Simulation summary

compound, system, method, remark, harmonic frequency ω [cm-1]
α-quartz SiO2(0001) with 9.7 geminal silanols per nm², "band of the Si-O stretch of OH bonded to Si (mixed with the motion of the slab's own bonds; the higher in wavenumber of 2 such; one mode per cell) at the reacting site after the step O-H* + SiMe3(NMe2) → O-SiMe3* + HNMe2, 1.4 nm² cell", DFT-PBEsol, such values missed their lab check in r2SCAN+rVV10; the product may have lower forms, 1011